Simulation summary

C8H6CdClN3O3S [P2_1] by r2SCAN+rVV10 shifted to the HSE06 gap -> photon energy at which the direct absorption coefficient reaches 1 μm⁻¹ 5.28 eV, calculated optical absorption onset relative to Eg 0.01 eV, photon energy at which the direct absorption coefficient reaches 10 μm⁻¹ 5.44 eV, coefficient of direct absorption for 589 nm light 0.00 per μm, ideal solar conversion efficiency of a 0.5 micron thick PV cell without phonon-assisted absorption 0.0 %
Rh3Cu [C2/m] by r²SCAN -> single-crystal elastic constant C46 31.3 GPa
ErBe3P3 [R-3] by r²SCAN -> electron effective mass m* 0.44 mₑ
Ni(NO3)2·4H2O [P-1] by r2SCAN+U+rVV10 -> effective density of states for holes at T = 300 K 1.9e+20 per cm³, spacing between the uppermost valence band and the next one of like spin 0.12 eV, E_VBM − E_VBM(opposite spin) 0.30 eV
Rb2CuFe(CN)6 [I4/mmm] by r²SCAN -> enthalpy of formation -0.06 eV per atom
ZnMnSnO4 [P4122] by r2SCAN+U -> calculated Eg (direct) 0.26 eV, calculated band gap in the presence of spin-orbit coupling 0.27 eV
NH4SbO2 [P21/c] by r2SCAN+rVV10 -> enthalpy of formation -0.84 eV per atom
Nb5Ga2Ge [I4/mcm] by r²SCAN -> g(EF) 0.72 per eV per atom
VO2 [C2/c] by r2SCAN+U -> electron effective mass m* 4.00 mₑ
Co3Ni [Pmmn] by r²SCAN -> real part of the dielectric constant at a wavelength of 633 nm -9.7, imaginary relative permittivity (2nk) at 633 nm 39
Cr2OCl2 [Fddd] by r2SCAN+U -> magnetization M 0.00 Bohr magnetons per atom
YGaI [P-3m1] by r2SCAN+rVV10 -> absorption cross section per particle volume (C_abs/V) for a small sphere immersed in water, 400 to 700 nm 16 μm²/μm³, absorption cross section per particle volume (C_abs/V) for a small sphere immersed in water, 700 to 1350 nm 3.1 μm²/μm³